Calculations on neutral V_As in ZnSiAsSb (R3m) (28 atoms per supercell) with PBEsol yield an average DOS within approximately ±0.4 eV of the Fermi level of 0.159 states/eV per atom. With WC, we obtain for neutral V_S in ordered ZnS0.8Se0.2 (I-4) (30 atoms per supercell) a theoretical widest DOS gap near the Fermi level E_F of 1.785 eV and a theoretical energy gap between occupied and unoccupied states of 1.785 eV. Calculations on a neutral Sb-on-In antisite in InSbTe3 (P-1) (30-atom cell) with PBE yield an average DOS within approximately ±0.4 eV of the Fermi level of 0.340 states/eV per atom. With LDA, we obtain for a neutral W vacancy in WTeO6 (R-3) (under +1% of biaxial strain in the (0001) plane (on the ordered crystal's own axes), 32-atom cell, from the pure elements) (remark: doubtful: it includes the strain energy of another functional's geometry) a defect formation enthalpy ΔH_f of 19.01 eV. Calculations on Li2AgSn (Fm-3m) with revPBE yield an average DOS within approximately ±0.2 eV of the Fermi level of 0.267 states/eV per atom and a Fermi-surface average of v_F of 11.16 10⁵ m/s. With PBE, we obtain for the (100) facet of Zr2Au (I4/mmm) (9.9 Å thick) a surface energy per unit area of 1.73 J m-2. With rev-vdW-DF2, we obtain for neutral V_Pd (site 2 of 2) in PdSeS (P2_1/c) (24 atoms per supercell) an average outward movement of the atoms coordinating the defect site of 0.053 Å and a maximum change in position of a host atom of 0.289 Å. Calculations on neutral V_Se (next to 3 Pt) in TiPtSe4 (P-3m1) (24-atom simulation cell, with respect to the elemental phases) with optB88-vdW yield a defect formation enthalpy ΔH_f of 1.98 eV. Calculations on Zr2PtNiSn2 (R3m) with MACE-MPA-0 (machine-learned potential) yield a volume per atom of 20.6 Å3/atom. Calculations on Hf_In in ordered Zn0.5Cd0.5In2S4 (I-4m2) (sublattice concentration 1/8) with PBEsol yield a cell length a of 7.596 Å, a lattice constant c of 10.70 Å, an average distance from the dopant site to its 6 nearest neighbors of 2.542 Å and a change in average atomic volume of 0.063 %. With revPBE, we obtain for NiPtPdAu (Cm) a magnetization M of 0.29 Bohr magnetons per atom. With PBE, we obtain for CdZnSSe (P3m1) a volume per atom of 24.6 Å3/atom. With PBEsol, we obtain for the (001) facet of Ru2Rh (Cmcm) (8.5 Å thick) an avg. NN distance r_NN of 2.574 Å, a distance between the top and bottom atomic planes of the slab of 6.375 Å and a minimum nearest-neighbour distance of 2.558 Å. With PBE, we obtain for the (010) facet of PdNiSi2 (P2_1/m) (3.4 Å thick) (remark: doubtful) an average DOS within approximately ±0.2 eV of the Fermi level of 0.542 states/eV per atom. Calculations on the (100) facet of OsRuAl4 (C2/m) (8.4 Å thick) with WC (remark: doubtful: it includes the strain energy of another functional's geometry) yield a surface energy per unit area of 1.95 J m-2. With PBEsol, we obtain for the (010) facet of ordered In0.8Al0.2P0.6Sb0.4 (R3m) (8.6 Å thick) a surface energy per unit area of 0.54 J m-2. Calculations on the (001) facet of rock salt niobium(IV) carbide (Fm-3m) (9.0 Å thick) with LDA yield an average DOS within approximately ±0.2 eV of the Fermi level of 0.415 states/eV per atom. With LDA, we obtain for the (11-20) facet of ordered Ge0.75Si0.25 (R3m) (H-passivated thin film, t = 9.9 Å) an E_vac − E_CBM of 3.69 eV. Calculations on neutral V_Ta in TaWSi2C4 (P3m1) (32 atoms per supercell) with PBEsol yield an average DOS within approximately ±0.4 eV of the Fermi level of 0.311 states/eV per atom. With r2SCAN, we obtain for TaN (tantalum mononitride) (I4_1md) a theoretical bandgap of 0.76 eV. Measurements on TaN (ε, hexagonal B35) find a band gap of 0 eV (a metal, no gap). With PBE, we obtain for the (11-20) facet of rhombohedral lanthanum aluminum oxide (8.1 Å thick) an avg. NN distance r_NN of 1.975 Å, a distance between the top and bottom atomic planes of the slab of 7.404 Å and a minimum nearest-neighbour distance of 1.831 Å. Calculations on ordered Sc0.5In0.5N (P4/mmm) with PBEsol yield a volume per atom of 11.9 Å3/atom. With r2SCAN, we obtain for the (111) facet of Si (elemental silicon) (H-passivated thin film, t = 12.6 Å) a VBM depth below vacuum of 4.89 eV. Calculations on Ga_Nb (site 1 of 2) in ordered NbW0.5Mo0.5S4 (Pmm2) (sublattice concentration 1/8) with PBE+D3(BJ) yield an average DOS within approximately ±0.4 eV of the Fermi level of 0.417 states/eV per atom.